First-principles data

Compound & Space group & Case & Theory & Remark & Result \\
\hline
SnHf3O8 & P3m1, No. 156 & biaxial ε_∥ = -3%, (10-10) plane & MACE-MPA-0+D3(BJ) (machine-learned potential) & - & total energy per atom referenced to zero strain 0.880 meV per atom; average in-plane normal stress (+ tensile, − compressive) -0.961 GPa \\
Ba2SrTi3O9 & P4mm, No. 99 & (001)-plane biaxial strain: +2.4%, cell clamped out of plane & GGA-PBEsol & doubtful & total energy per atom referenced to zero strain 16.84 meV per atom \\
MgCd2Zn3O6 & Cm, No. 8 & (100)-plane biaxial strain: +3.6%, cell clamped out of plane & MACE-MPA-0+D3(BJ) (machine-learned potential) & - & total energy per atom referenced to zero strain 24.55 meV per atom; average in-plane normal stress (+ tensile, − compressive) 7.612 GPa \\
La3FeAl2O9 & P4/mmm, No. 123 & uniaxial [001] strain of +2% & PET-OMat-S (machine-learned potential) & - & total energy per atom referenced to zero strain 3.219 meV per atom; uniaxial stress (+ tensile, − compressive) 4.636 GPa \\
SnGe5Si10 & P1, No. 1 & uniaxially strained by -3.6% along [010], zero transverse strain & GGA-PBEsol & doubtful & total energy per atom referenced to zero strain 15.02 meV per atom \\
AgInCr2O8 & I-4, No. 82 & biaxial ε_∥ = +0.8%, (001) plane & GGA-PBE & doubtful & total energy per atom referenced to zero strain 0.517 meV per atom; average in-plane normal stress (+ tensile, − compressive) 0.956 GPa \\
CdI2 & - & ultrathin sheet, isotropic in-plane strain of +1.6% & GGA-PBEsol & - & total energy per atom referenced to zero strain 2.791 meV per atom; avg. in-plane σ_2D (tension > 0) 0.542 N/m \\
InGa3Al2N6 & Cm, No. 8 & uniaxially strained by +2% along [010], zero transverse strain & PET-OMAD-S+D3(BJ) (machine-learned potential) & - & total energy per atom referenced to zero strain 4.427 meV per atom; uniaxial stress (+ tensile, − compressive) 6.082 GPa \\
Ru2Ni2Cu & C2/m, No. 12 & biaxial ε_∥ = -0.8%, (100) plane & MACE-MPA-0 (machine-learned potential) & - & total energy per atom referenced to zero strain 1.665 meV per atom; average in-plane normal stress (+ tensile, − compressive) -2.687 GPa \\
Mg2CdHgTe4 & Cm, No. 8 & biaxial ε_∥ = +2%, (010) plane & PET-OMat-S (machine-learned potential) & - & total energy per atom referenced to zero strain 4.838 meV per atom; average in-plane normal stress (+ tensile, − compressive) 1.096 GPa \\
ThAu & Cmcm, No. 63 & biaxial ε_∥ = -3%, (001) plane & SevenNet-l3i5 (machine-learned potential) & - & total energy per atom referenced to zero strain 9.897 meV per atom; average in-plane normal stress (+ tensile, − compressive) -1.942 GPa \\
WGeSi2O8 & C2/m, No. 12 & uniaxial [010] strain of -0.5% & GGA-PBEsol & - & total energy per atom referenced to zero strain 0.338 meV per atom; uniaxial stress (+ tensile, − compressive) -2.012 GPa \\
Au4PbSnP4 & Amm2 & -0.75% biaxial strain in the (001) plane & GGA-PBE & - & total energy per atom referenced to zero strain 1.227 meV per atom; average in-plane normal stress (+ tensile, − compressive) -1.287 GPa \\
Sn4S2SeTe & C2/m, No. 12 & (100)-plane biaxial strain: +1%, cell clamped out of plane & GGA-PBE & - & total energy per atom referenced to zero strain 1.832 meV per atom; average in-plane normal stress (+ tensile, − compressive) 1.033 GPa \\
Cd4Se2STe & Pmm2 & -1.5% uniaxial strain along [100] & PET-OMAD-S (machine-learned potential) & - & total energy per atom referenced to zero strain 0.908 meV per atom; uniaxial stress (+ tensile, − compressive) -0.658 GPa \\
Fe3Ni3Si2 & Pmmm & -1% biaxial strain in the (100) plane & MACE-MPA-0 (machine-learned potential) & - & total energy per atom referenced to zero strain 0.828 meV per atom; average in-plane normal stress (+ tensile, − compressive) -1.195 GPa \\